Computed values

When O adatom on Ru(0001) precovered with 11.8 F atoms per nm² (1.02 nm² cell) is calculated with rev-vdW-DF2 (remark: this method missed its lab check on clean surfaces), the E_form using H2O gas and H2 gas as references is 0.49 eV and the change in adsorption energy relative to the clean surface (positive = weaker binding) is 1.13 eV.
We ran optB88-vdW//rev-vdW-DF2 on atomic H on Al-terminated RuAl(100) with 16.1 H per nm² preadsorbed (1.61 nm² cell) (remark: the same calculation in rev-vdW-DF2 missed its lab check on clean surfaces; the layer rearranges into a higher form than its reference, and a lower one may exist) and found that its formation energy relative to H2(g) is -0.31 eV.
When SiCl2OC(CH3)(CHC(CH3)(O)) on CoSi2(110) terminated by both Co and Si is calculated with r2SCAN+rVV10//rev-vdW-DF2 (remark: the same calculation in rev-vdW-DF2 missed its lab check), the E_f vs. CH4(g), H2O(g), SiH4(g), HCl(g) and H2(g) is 1.18 eV.
When interstitial H in amorphous In-Hf oxide (In:Hf = 5:1) (mean over sites, Fermi level at the conduction band minimum, against ½H2) is calculated with DD-PBE0 (remark: a learned potential made the glass; not checked against measurements), the E^f (q = +1) is -0.38 eV and the E_f (q = -1, hydride only at q = -1) is 0.84 eV.
When CCHCHC(C)C adsorbed on Ir(211) already carrying 3.7 O adatoms per square nanometre (1.09 nm² cell) is calculated with rev-vdW-DF2 (remark: this method missed its lab check on clean surfaces), the E_form using CH4 gas and H2 gas as references is 7.97 eV and the change in adsorption energy relative to the clean surface (positive = weaker binding) is 1.54 eV.
When N on O's site near the interface of SiO2 on Si(001) (5.5 Å into the amorphous SiO2 from interface 2, at a site bonded to 2 Si, Fermi level at the VBM of Si, against N2 molecules and O2 molecules) is calculated with HISS (remark: one site in one model; not checked against measurements), the defect formation energy E_f for q = 0 is 5.49 eV and the defect formation energy E_f for q = -1 is 5.86 eV.
We ran optB88-vdW//rev-vdW-DF2 on SiH3 adsorbed on Si-terminated Mo3Si(110) precovered with 17.7 F per nm² (1.35 nm² cell) (remark: the same calculation in rev-vdW-DF2 missed its lab check on clean surfaces; the surface itself rearranges; the layer rearranges into a higher form than its reference, and a lower one may exist) and found that its E_form using SiH4 gas and H2 gas as references is 1.25 eV and its change in adsorption energy relative to the clean surface (positive = weaker binding) is 2.23 eV.
When cyclo[CCH2CHCHCHCH2CH2CH] on the Al/Cu-terminated θ-CuAl2(101) surface is calculated with RPBE//rev-vdW-DF2 (remark: the same calculation in rev-vdW-DF2 missed its lab check), the E_form using CH4 gas and H2 gas as references is 10.42 eV.
When adsorbed NiCl on the silicon-terminated (111) surface of NiSi2 already bearing 3.5 N(CH3)2 per square nanometer (1.15 nm² cell) is calculated with optB88-vdW//rev-vdW-DF2 (remark: the same calculation in rev-vdW-DF2 missed its lab check on clean surfaces), the energy of formation from Ni(s), HCl(g) and H2(g) is -1.36 eV and the change in adsorption energy relative to the clean surface (positive = weaker binding) is 0.00 eV.
We ran RPBE//rev-vdW-DF2 on CH3CH* on TiSi2(131) (C54 phase, Si/Ti termination, cell with a < b < c) (remark: the same calculation in rev-vdW-DF2 missed its lab check) and found that its E_form using CH4 gas and H2 gas as references is 1.63 eV.
We ran rev-vdW-DF2 on Ta(NH3)Cp adsorbed on N-terminated ε-TaN(10-11) (remark: this method missed its lab check) and found that its energy of formation from Ta(s), CH4(g), NH3(g) and H2(g) is 2.83 eV.
When atomic O adsorbed on Rh(211) precovered with 5.6 O per nm² (1.78 nm² cell) is calculated with rev-vdW-DF2 (remark: this method missed its lab check on clean surfaces; the layer rearranges into a higher form than its reference, and a lower one may exist), the E_form using H2O gas and H2 gas as references is 0.81 eV.
We ran r²SCAN on interstitial O in the near-interface region of the Al2SiO5/GaN(0001) system (3.1 Å into the amorphous Al2SiO5 from interface 2, the N face, (000-1), of GaN against Al2SiO5, bonded to 1 Al + 1 O at charge +1, bonded to 1 Al + 1 Si at charge -2, Fermi level at the VBM of GaN, against O2 molecules) (remark: one site in one model; not checked against measurements) and found that its defect formation energy E_f for q = +1 is 1.08 eV and its defect formation energy E_f for q = 0 is 0.72 eV.
We ran HSE on an O vacancy near the interface of amorphous Al2O3 on β-Ga2O3(-201) (3.1 Å into the amorphous Al2O3 from interface 1, at a site bonded to 3 Al, Fermi level at the VBM of β-Ga2O3, against O2 molecules) (remark: one site in one model; not checked against measurements) and found that its defect formation energy E_f for q = +1 is 2.40 eV and its defect formation energy E_f for q = 0 is 6.69 eV.
When a Ga vacancy near the interface of pseudomorphic Al0.25Ga0.75N on GaN(0001) (4.2 Å into the GaN from interface 2, the N face, (000-1), of GaN against Al0.25Ga0.75N, at a site bonded to 4 N, Fermi level at the VBM of GaN, against α-Ga) is calculated with HSE (remark: one site in one model; the defect moves or rebonds away from this site; a hybrid's energy for a metal is a doubtful reference; not checked against measurements), the defect formation energy E_f for q = +4 is 5.14 eV and the defect formation energy E_f for q = +2 is 6.20 eV.
We ran r²SCAN on a near-interface V_Si in the ZrO2/SiO2/Si(001) gate stack (7.2 Å into the Si from interface 1, the upper (001) face of Si against SiO2, at a site bonded to 4 Si, Fermi level at the VBM of Si, against Si) (remark: one site in one model; not converged with the cell's size; not checked against measurements) and found that its defect formation energy E_f for q = -2 is 4.88 eV.
We ran r²SCAN on oxygen interstitial near the interface between monoclinic HfO2(001) and amorphous SiO2 (6.3 Å into the monoclinic HfO2 from interface 1, bonded to 3 Hf + 1 O at charge +2, bonded to 3 Hf at charge -2, Fermi level at the VBM of monoclinic HfO2, against O2 molecules) (remark: one site in one model; not checked against measurements) and found that its defect formation energy E_f for q = +2 is 0.30 eV, its defect formation energy E_f for q = +1 is 1.08 eV, its defect formation energy E_f for q = 0 is 1.59 eV and its defect formation energy E_f for q = -1 is 3.22 eV.
We ran r²SCAN on C on Si's site near the interface of pseudomorphic Si0.75Ge0.25 on Si(001) (2.0 Å into the Si from interface 1, at a site bonded to 4 Si, Fermi level at the VBM of Si0.75Ge0.25, against graphite and Si) (remark: one site in one model; not checked against measurements) and found that its defect formation energy E_f for q = 0 is 1.46 eV.
We ran HSE on interstitial oxygen in amorphous indium gallium oxide (In:Ga = 2:1) (at a site where it rests at charge 0 as a peroxide ion, with O bonded to Ga at 2.14 Å, In at 2.24 Å, In at 2.44 Å, and O bonded to Ga at 2.05 Å, In at 2.23 Å, In at 2.40 Å, In at 2.63 Å, Fermi level at the conduction band minimum, against ½O2) (remark: a learned potential made the glass; not checked against measurements, and a related check on crystals missed; one site in one model) and found that its E^f (q = -2) is -1.32 eV.
When Ga at the Si site near the Si3N4-on-GaN polar-face interfaces (5.0 Å into the amorphous Si3N4 from interface 2, the N face, (000-1), of GaN against Si3N4, at a site bonded to 4 N, Fermi level at the VBM of GaN, against α-Ga and Si) is calculated with r²SCAN (remark: one site in one model; not checked against measurements), the defect formation energy E_f for q = +1 is 0.81 eV, the defect formation energy E_f for q = 0 is 1.98 eV and the defect formation energy E_f for q = -1 is 3.63 eV.
We ran HSE06 (relaxed in HSE06) on the molecular O2 interstitial defect in amorphous InZnO (In/Zn = 1/2) (at a site beside a void where it rests at charge 0 as a triplet O2 molecule, with O bonded to Zn at 2.25 Å, Zn at 2.41 Å, and O bonded to no metal, Fermi level at the conduction band minimum, against O2 gas) (remark: a learned potential made the glass; not checked against measurements, and a related check on crystals missed; without dispersion; one site in one model) and found that its E^f (q = -2) is 0.32 eV.
When Ti(N(CH3)2)2(HCl)N adsorbed on N/Ti-terminated TiN(100) is calculated with r2SCAN+rVV10//rev-vdW-DF2 (remark: the same calculation in rev-vdW-DF2 missed its lab check; some starts fell apart, so it may be short-lived), the formation energy (reference states: Ti(s), CH4(g), NH3(g), HCl(g), H2(g)) is 0.38 eV.
We ran r2SCAN+rVV10//rev-vdW-DF2 on Al(EtCp)Cl adsorbed on Al-terminated NiAl(100) (remark: the same calculation in rev-vdW-DF2 missed its lab check; an adsorbate's ring lies on the surface, and has nearly left its metal; some starts fell apart, so it may be short-lived) and found that its energy of formation from Al(s), CH4(g), HCl(g) and H2(g) is 4.12 eV.
We ran r²SCAN on O interstitial near the amorphous HfO2/amorphous InGaZnO4 interface (6.9 Å into the amorphous InGaZnO4 from interface 2, bonded to 1 In + 1 O + 1 Zn at charge 0, bonded to 1 Ga + 3 Zn at charge -2, Fermi level at the VBM of amorphous InGaZnO4, against O2 molecules) (remark: one site in one model; includes a wider rearrangement of the stack; the defect moves or rebonds away from this site; not converged with the cell's size; its depth differs with its charge; not checked against measurements) and found that its defect formation energy E_f for q = -2 is 2.36 eV.
When interstitial O near the interface of amorphous Al2O3 on amorphous InGa3Zn2O8 (0.2 Å into the amorphous InGa3Zn2O8 from interface 1, bonded to 1 O at charge +2, bonded to 2 Ga + 2 Zn at charge -2, Fermi level at the VBM of amorphous InGa3Zn2O8, against O2 molecules) is calculated with HSE (remark: one site in one model; the defect moves or rebonds away from this site; not checked against measurements), the defect formation energy E_f for q = 0 is 1.10 eV.
When a C vacancy near the Al2O3/4H-SiC(0001) interface (5.9 Å into the 4H-SiC from interface 2, the C face, (000-1), of 4H-SiC against Al2O3, at a site bonded to 4 Si, Fermi level at the VBM of 4H-SiC, against graphite) is calculated with r²SCAN (remark: one site in one model; not checked against measurements), the defect formation energy E_f for q = +2 is 2.36 eV, the defect formation energy E_f for q = +1 is 3.51 eV, the defect formation energy E_f for q = 0 is 4.90 eV, the defect formation energy E_f for q = -1 is 7.26 eV and the defect formation energy E_f for q = -2 is 9.65 eV.
We ran HSE06 (relaxed in HSE06) on an interstitial O2 molecule in amorphous Ga-Zn oxide (Ga:Zn = 2:1) (mean over sites beside voids, Fermi level at the conduction band minimum, against O2 gas) (remark: a learned potential made the glass; not checked against measurements, and a related check on crystals missed; without dispersion) and found that its E^f (q = 0) is 0.71 eV, its E^f (q = -1) is -0.31 eV and its E^f (q = -2) is -1.19 eV.
We ran r²SCAN on interstitial oxygen in low-density amorphous InGaZnO4 (4.75 g/cm³) (at a site where it rests at charge 0 as a peroxide ion, with O bonded to Ga at 1.91 Å, Zn at 2.03 Å, and O bonded to Ga at 1.89 Å, Zn at 2.20 Å, Fermi level at the conduction band minimum, against ½O2) (remark: a learned potential made the glass; not checked against measurements, and a related check on crystals missed; one site in one model; a lower form exists) and found that its E^f (q = 0) is 0.91 eV.
We ran HISS on an O vacancy near the interface of amorphous Al2O3 on amorphous SiO2 (4.7 Å into the amorphous SiO2 from interface 1, at a site bonded to 2 Si, Fermi level at the VBM of amorphous Al2O3, against O2 molecules) (remark: one site in one model; the carrier is trapped on other atoms nearby; its rebonding leaves an atom further out short of a bond; not checked against measurements) and found that its defect formation energy E_f for q = +1 is 3.88 eV.
When oxygen vacancy near the Si2N2O/Si(001) interface (1.8 Å into the amorphous Si2N2O from interface 2, at a site bonded to 2 Si, Fermi level at the VBM of Si, against O2 molecules) is calculated with HISS (remark: one site in one model; the defect moves or rebonds away from this site; its rebonding leaves an atom further out short of a bond; not checked against measurements), the defect formation energy E_f for q = +1 is 4.39 eV.
We ran r²SCAN on oxygen vacancy near the a-ZrO2/a-Al2O3 interface (1.9 Å into the amorphous Al2O3 from interface 1, at a site bonded to 3 Al, Fermi level at the VBM of amorphous ZrO2, against O2 molecules) (remark: one site in one model; includes a wider rearrangement of the stack; not checked against measurements) and found that its defect formation energy E_f for q = +1 is 4.11 eV.
We ran RPBE//rev-vdW-DF2 on Ni(CH2CHCH) adsorbed on Ni-terminated δ-Ni2Si(100) (axes b < a < c) precovered with 8.6 SiCl per nm² (1.05 nm² cell) (remark: the same calculation in rev-vdW-DF2 missed its lab check on clean surfaces; the layer rearranges into a higher form than its reference, and a lower one may exist; the layer has a lower arrangement that the search missed) and found that its energy of formation from Ni(s), CH4(g) and H2(g) is 5.76 eV and its change in adsorption energy relative to the clean surface (positive = weaker binding) is 2.02 eV.